{"compound": "Nb2GeSiSb2", "space_group": "P-4m2, tetragonal", "method": "r²SCAN", "energy of formation [eV per atom]": -0.41}
{"compound": "Ru2ZrGa", "space_group": "P4/mmm, tetragonal", "method": "r²SCAN", "energy of formation [eV per atom]": -0.57}
{"compound": "Ba6As3IBr2", "space_group": "C2/m, monoclinic", "method": "r²SCAN+rVV10", "energy of formation [eV per atom]": -1.84}
{"compound": "LaLuNi2Al4", "space_group": "Amm2", "method": "r²SCAN", "energy of formation [eV per atom]": -0.60}
{"compound": "NiCu2Zn", "space_group": "Pmm2, orthorhombic", "method": "r²SCAN", "energy of formation [eV per atom]": -0.09}
{"compound": "LaSc2ZrO", "space_group": "P4/mmm", "method": "r²SCAN", "energy of formation [eV per atom]": -1.18}
{"compound": "K2LiHoCl6", "space_group": "P2_1/c, monoclinic", "method": "r²SCAN+rVV10", "energy of formation [eV per atom]": -2.47}
{"compound": "BaTm2NiO5", "space_group": "Immm", "method": "r²SCAN+U", "energy of formation [eV per atom]": -3.20}